Within r²SCAN+D3(BJ)-ATM, a selenium-for-sulfur substitution (next to 1 Ag, 2 Y and 1 Zr) in YAgZrS4 [Imma] (1 in 16) is found to have a substitution energy of 0.52 eV.

Within PBEsol, BaAu3Bi3(0001) [P6_3/m] (7.2 Å film) is found to have an EA of 3.75 eV.

Ir2RhAl4 [P2/m] was studied in BEEF-vdW, where its calculated bandgap equals 0.00 eV.

Within LDA, Sr2Au3 [Cmcm] (remark: doubtful: it includes the strain energy of another functional's geometry) is found to have an E_form of -0.60 eV per atom.

A gold-for-molybdenum substitution (site 2 of 2) in alpha-NiMoO4 [C2/m] (1 in 4) was studied in r²SCAN, where its substitution energy equals 11.11 eV.

Within r²SCAN, MgLaPt2Al2 [P-3m1] is found to have an E_form of -1.05 eV per atom.

Within PBEsol, a lutetium-for-barium substitution in cubic BaZrO3 [Pm-3m] (1 in 8) (remark: doubtful) is found to have a substitution energy of 1.84 eV.

MgNbOsGa(110) [F-43m] (15.5 Å film) was studied in HISS+SOC, where its calculated bandgap equals 0.00 eV.

Experiment gives bulk ZnTe (cubic, F-43m) a band gap of 2.25 eV (300 K). Within PBEsol, ZnTe(10-10) [P6_3mc] (7.4 Å film) is found to have a calculated smallest valence-to-conduction band gap at the same k-point of 1.445 eV.

Within mBEEF, a cadmium-for-aluminum substitution (next to 3 As and 1 P) in Al2BPAs2 [P3m1] (1 in 8) (remark: doubtful: it includes the strain energy of another functional's geometry) is found to have a substitution energy of 2.02 eV.

Within r²SCAN, an antimony-for-tin substitution in Ag2La4HgSn [Pmmm] (1 in 4) is found to have a unit-cell parameter a of 3.812 Å, a lattice parameter b of 7.738 Å, a unit cell dimension c of 7.869 Å, an average distance from the dopant site to its 14 nearest neighbors of 3.604 Å and a relative change in volume per atom of -0.098 %.

Hf5NbFe4(101) [P4/mmm] (9.2 Å film) was studied in PBEsol (remark: doubtful), where its average DOS within approximately ±0.2 eV of the Fermi level equals 1.008 states/eV per atom, its spin polarization ratio near the Fermi energy equals -5.34 % and its maximum atom-resolved spin moment equals 2.285 Bohr magnetons.